DFT results

1. tetragonal rutile SnO2, C substitutional on O (C_O), charge +4, C relaxed off the site, like an interstitial beside a vacancy: DFT-r2SCAN on-site spring constant k_min of carbon in the most compliant direction 22.0 eV/Å², on-site force constant of C along the intermediate principal axis 61.7 eV/Å², largest eigenvalue of the on-site force-constant matrix of C 66.4 eV/Å²
2. solid C2H4Cl6Ge2 (SMILES [Cl][Ge]([Cl])([Cl])[CH2][CH2][Ge]([Cl])([Cl])[Cl]), molecular crystal, space group P21/c, 2 formula units per primitive cell, hypothetical packing copied from the Si analogue: PBE0-D4//rev-vdW-DF2 (remark: the same calculation in rev-vdW-DF2 missed its lab check on differences between like compounds; melting and decomposition are ignored) decimal logarithm of the saturated vapour pressure in Pa at 0 °C -1.0, decimal logarithm of the saturated vapour pressure in Pa at 25 °C 0.4, decimal logarithm of the saturated vapour pressure in Pa at 50 °C 1.6, decimal logarithm of the saturated vapour pressure in Pa at 100 °C 3.5, temperature for a sublimation pressure of 1 Torr 336 K
3. AlN [F-43m], arsenic replacing nitrogen at the intrinsic stacking fault on the (111) plane, charge 0: r2SCAN (VASP) Bader charge on As at the site closest to the fault plane -2.2 e, distance from As on the site closest to the fault plane to its nearest Al neighbor 2.224 angstrom, distance of the As atom from its nominal position when occupying the site nearest the fault plane 0.01 angstrom, Bader charge on As in the bulk-like region far from the fault -2.2 e, shortest As–Al bond length far from the fault 2.223 angstrom, off-site shift Δr(As) at a site remote from the fault 0.01 angstrom
4. beryllium–magnesium neutral-atom pair in isolation, lowest electronic state found, spin-unrestricted: scalar-relativistic ωB97M-V (remark: unlike r2SCAN's) Nα − Nβ at R = 2 Å 0.00
5. Cu at the coincidence interface of Al(111) with Al2-terminated α-Al2O3(0001), most stable site, one solute atom per 0.83 nm², matched at 3:1 surface cells, rotated by 30°, Al2O3 strained by 2.8% and 2.8%: DFT-r2SCAN (remark: an idealized interface, with no sites tried inside the Al2O3; the interface's composition is only metastable) shortest Cu-Al distance from the solute 2.56 angstrom, Hirshfeld magnetic moment of the copper solute 0.00 Bohr magnetons, Voronoi volume of the Cu solute 15.6 Å³
6. Ta_1 on Al(111): DFT-PBEsol (remark: the same calculation in r2SCAN+rVV10 missed its lab check on metal adatoms) energy of adsorption from the free atom (negative for stable adsorption) -5.094 eV
7. Ir(111) with a quarter monolayer of S: RPBE (remark: the added element's arrangement is assumed) work function Φ 4.99 eV
8. Ni(iPr-dad)2 adsorbed on Ni(111), iPr-dad: 1,4-diisopropyl-1,4-diazabutadiene: r2SCAN+rVV10//rev-vdW-DF2 (remark: the same calculation in rev-vdW-DF2 missed its lab check on binding energies) ΔG_ads (harmonic approximation, 200 °C, 10 Pa) -1.31 eV, ΔG_ads (harmonic approximation, 300 °C, 10 Pa) -0.97 eV, ΔG_ads (harmonic approximation, 400 °C, 10 Pa) -0.64 eV